DFT results

- the aqueous cleavage of the Ge-Ge bond of GeH(GeH3)F-GeH3 (a cluster model of germanium) by HF2⁻, 3 further explicit waters, etchant at 1 mol/L, associative path: r²SCAN-D4/SMD//B3LYP-D4 (remark: this method missed its lab check; no saddle was found, so a constrained structure stands in for it) G$_{rel}$ of the 1st TS (forming Ge–F bond, 25 °C, zero at separated reactants) 39.3 kJ mol⁻¹, ΔG(separated reactants → TS2) for Ge–Ge bond cleavage at 25 °C 132.2 kJ mol⁻¹
- attack of aqueous OH⁻ on SiGe beneath its native oxide (modeled by the Si(OSiH$_3$)(GeH$_3$)$_2$-GeH$_3$ cluster) with rupture of the Si–Ge bond, 3 further explicit waters, etchant at 1 mol/L, associative path: ωB97M-V/C-PCM//B3LYP-D4 (remark: this method missed its lab check; in ωB97M-V/SMD it lies below a neighboring minimum, so is no barrier from that side) Gibbs energy of activation for TS1 measured from the separated reactants (Si-O formation and H transfer, 25 °C) 29.8 kJ mol⁻¹